At the r2SCAN meta-GGA level, neutral V_In in L12 In3Yb (In-rich) shows an E_f of 1.1 eV.

According to r2SCAN meta-GGA, β-calcium metaphosphate (011) (O-terminated, with O (out of CaO), Ca, Ca (out of CaO), PO3, 2 O, P and 3 O beneath, from the bulk band edges) has an ionisation energy of 7.9 eV.

According to r2SCAN meta-GGA, Rh2Ta (001) in Pnma, #62 (Rh-terminated, with Ta beneath) has a work function Φ of 4.2 eV.

According to r2SCAN meta-GGA, interstitial vanadium diffusion in magnesia (q=+2, unpaired electrons: 3) (remark: In r2SCAN a form with the displaced host atom further from the guest, or the host further rearranged, lies up to 0.2 eV below the lowest compact form) has a 3D migration energy barrier Em of 1.33 eV.